- non-crystalline Ga2O3, one triplet O2 molecule, at one cell's bottleneck, in a ring of 5 Ga and 5 O atoms, centred 1.44 Å from the nearest atom of the undisturbed glass, closest contact O to Ga 2.17 Å: r²SCAN+rVV10 (remark: not checked against measurements; a learned potential made the glass; bonds of the glass change; the search can miss sites where the gas takes an electron or reacts; the gas is partly an ion, which semilocal DFT favours) barrier to permeation (highest point of the easiest path through the glass, relative to the free gas) 3.04 eV, barrier to diffusion (highest point of the easiest path through the glass, relative to the lowest site) 2.50 eV, zero-point correction to the barrier to permeation 0.05 eV
- surface obtained by adding 18.9 Cl atoms per nm² to bare Al(100), recoil ejection of AlCl2 from the surface, AlCl2 given 2.353 eV along the outward surface normal as one unit, bound by 2 Al-Cl bonds, Al 1.30 Å beneath the top atom, 1.27 nm² cell, T = 0 K, one MD run, leaving fragment counted as the kicked atoms and any ligands that stayed on them, without those that detached: r²SCAN molecular dynamics (remark: may be off, as the trajectory didn't conserve energy well) rise of the departing fragment (at 27.34 fs) 0.56 Å, rise of the departing fragment (at 58.51 fs) 1.04 Å, rise of the departing fragment (at 105.25 fs) 1.52 Å, rise of the departing fragment (at 362.38 fs) 2.01 Å, rise of the departing fragment (at 557.17 fs) 2.50 Å, rise of the departing fragment (at 716.89 fs) 3.01 Å
- pristine Cu(111), I atom (bonded to 3 Cu of the surface; one of 3 alike) of reacted InI3 (split into In (on Cu) and 3 × I (on Cu)), adsorbate coverage of 1.14 per nm²: RPBE ΔSCF on r²SCAN+rVV10 geometries (remark: its lab check passed, but had no case like this; other products may be lower) core-level I 3d5/2 binding energy (from the Fermi level, calibrated to one measured line) 619.50 eV
- hexagonal Ti5Si3 (pentatitanium trisilicide) (space group P63/mcm, hexagonal), Ca diffusing by the vacancy mechanism, Ti-site substitutional–vacancy pair, vacancy also on the Ti site: PBEsol on r²SCAN geometries (remark: not checked against measurements; an upper bound; activation energies built on it missed their lab check) migration barrier (along [001]) 2.79 eV, upper bound on the migration barrier (in all three dimensions) 3.89 eV, top of the highest hop in which the guest moves (above the lowest guest-vacancy pair) 1.16 eV
- N-containing Σ = 17 (530)[001] symmetrical tilt boundary in BCC W, interstitial site, solute coverage 1.14 atoms/nm²: LAK + Landauer transport (remark: the same calculation in r2SCAN missed its lab check on pure metals' clean boundaries; may not be converged) specific resistance added to the clean boundary's 0.050 fΩ m², specific resistance 1.82 fΩ m², mean electron reflection probability 57.2 %, Landauer conductance per area 0.3148 ×10¹⁵ S/m²
- wet-etch step in which H2O2 cleaves the Ga-N bond of GaCl2(H2O)-NHGa(OH)2(H2O), a cluster representing GaN, in water without breaking its own O-O bond, extra explicit waters: 3, etchant: 1 M, path: new group binds to the metal first: r²SCAN-D4/SMD//B3LYP-D4 (remark: this method missed its lab check; includes the metal's uptake of water; the metal may hold too few waters; forms with a further bridge, which can be much lower, were left out) Gibbs energy of the reactant complex relative to the separated reactants (25 °C) -5.0 kJ/mol, Gibbs energy of the first transition state relative to the separated reactants (Ga-O forms and H transfer, 25 °C) 11.1 kJ/mol, Gibbs energy of the intermediate relative to the separated reactants (with the bond whole and a new group other than water on the metal, 25 °C) -9.3 kJ/mol, Gibbs energy of the second transition state relative to the separated reactants (Ga-N breaks, 25 °C) 57.0 kJ/mol, Gibbs energy of the product complex relative to the separated reactants (25 °C) -17.9 kJ/mol
- monoclinic Al8Mo3 (space group C2/m, monoclinic), complex of interstitial C and a vacant Al site, V_Al(4i) whose nearest Al neighbor lies at 2.68 Å, β = 101°: r²SCAN (remark: not checked against measurements; it's magnetic in only some functionals) formation energy relative to that of C's most stable site (extreme Al-rich limit, where a native defect costs no energy) 1.88 eV, formation energy relative to that of C's most stable site (extreme Mo-rich limit, where a native defect costs no energy) 0.84 eV, formation energy relative to that of C's most stable site (chemical potentials midway between their two extremes) 1.36 eV
- a C vacancy with added H near the interface of SiO2 on the polar faces of 4H-SiC, 3.8 Å into the 4H-SiC from interface 1, the Si face, (0001), of 4H-SiC against SiO2: r²SCAN (remark: one site in one model; not checked against measurements) binding energy (positive if bound) relative to a free H atom (charge +2 before and after) 2.00 eV, binding energy (positive if bound) relative to a free H atom (charge +1 before and after) 2.76 eV, binding energy (positive if bound) relative to a free H atom (charge 0 before and after) 2.57 eV, binding energy (positive if bound) relative to a free H atom (Fermi level at the VBM of 4H-SiC) 2.23 eV, binding energy (positive if bound) relative to a free H atom (Fermi level at mid-gap of 4H-SiC) 2.76 eV
- oxidative addition reaction RhCl(CO) + SiHCl3 → RhH(SiCl3)Cl(CO) in the gas phase: ωB97M-V//ωB97X-D3(BJ) (remark: this method missed its lab check on transition metals' reaction enthalpies) reaction enthalpy at 298 K -162.9 kJ/mol, Gibbs energy of reaction at 100 °C and 1 bar -102.6 kJ/mol, Gibbs energy of reaction at 200 °C and 1 bar -86.0 kJ/mol, Gibbs energy of reaction at 300 °C and 1 bar -69.5 kJ/mol, Gibbs energy of reaction at 400 °C and 1 bar -53.0 kJ/mol
- non-crystalline GeO2, one Ar atom, at one cell's bottleneck, in a ring of 11 Ge and 11 O atoms, centred 1.79 Å from the nearest atom of the undisturbed glass, closest contact Ar to O 2.65 Å: r²SCAN+rVV10 (remark: not checked against measurements; a learned potential made the glass) barrier to permeation (highest point of the easiest path through the glass, relative to the free gas) 1.52 eV, barrier to diffusion (highest point of the easiest path through the glass, relative to the lowest site) 1.73 eV, zero-point correction to the barrier to permeation 0.02 eV
- reaction Cu(dmap)* + H* → Cu* + Hdmap* on Al/Cu-terminated η2-CuAl(001) (axes b < c < a), Hdmap: 1-dimethylamino-2-propanol, dmap: 1-dimethylamino-2-propoxide: harmonic transition-state theory on optB88-vdW//rev-vdW-DF2 (remark: the same calculation in rev-vdW-DF2 missed its lab check on barriers; the saddle is only one stage's, and another may be higher; DFT didn't follow the whole path) log10 of the forward rate constant in s⁻¹ (200 °C, per site at unit coverages) -10.9, log10 of the forward rate constant in s⁻¹ (300 °C, per site at unit coverages) -6.7, log10 of the forward rate constant in s⁻¹ (400 °C, per site at unit coverages) -3.8, log10 of the backward rate constant in s⁻¹ (300 °C, per site at unit coverages) 5.1
- amorphous indium gallium zinc oxide with an atomic ratio of In:Ga:Zn = 1:2:1, Ga atom (bonded to 5 O and 1 H; to 4 O without the defect; 1.81 Å from the defect) at interstitial H (charge -1; as H on metal; nearest metals Zn at 1.6 Å, Ga at 1.8 Å, Ga at 2.6 Å, Ga at 3.2 Å and In at 3.2 Å): LAK on r²SCAN geometries (remark: such values missed their lab check; a learned potential made the glass; usually not the lowest form at this charge; includes a lasting rearrangement of the glass; the sign means little, as η is near 1) quadrupole coupling C_Q of ⁷¹Ga 11.6 MHz
- inward diffusion of C at the ferromagnetic Co(0001) surface, 2.1 C atoms/nm², from its most stable site up to 2.15 Å deep to that 2.15 to 4.3 Å deep: RPBE on rescaled rev-vdW-DF2 geometries (remark: the same calculation in rev-vdW-DF2 missed its lab check; a lower route may have been missed) overall barrier (without zero-point energy) 1.70 eV
- cubic HfN (hafnium mononitride) (space group Fm-3m, cubic), He bound to the N vacancy: r²SCAN+rVV10 on rescaled r²SCAN geometries (remark: not checked against measurements) log10 of the vacancies per host atom needed to trap half of the He (100 °C) -11.5, log10 of the vacancies per host atom needed to trap half of the He (400 °C) -6.9, log10 of the vacancies per host atom needed to trap half of the He (800 °C) -4.8
- reaction Ru(dmbd)(CO)3* → Ru(CO)3* + dmbd* on Ru(10-15) precovered with 1.2 dmbd per nm², 1.69 nm² cell, dmbd: 2,3-dimethylbutadiene: harmonic transition-state theory on optB88-vdW//rev-vdW-DF2 (remark: the same calculation in rev-vdW-DF2 missed its lab check on clean surfaces' barriers; an adsorbed state may be short-lived; may be too fast, as any rise to the separated fragments isn't counted) log10 of the forward rate constant in s⁻¹ (200 °C) 8.3, log10 of the forward rate constant in s⁻¹ (300 °C) 9.0, log10 of the forward rate constant in s⁻¹ (400 °C) 9.5
- amorphous Sc2O3, one Kr atom: PBE0-D3(BJ) on r²SCAN+rVV10 geometries (remark: not checked against measurements; a learned potential made the glass) solution energy at the lowest site (from the free gas, negative if bound, median over 5 cells) 2.53 eV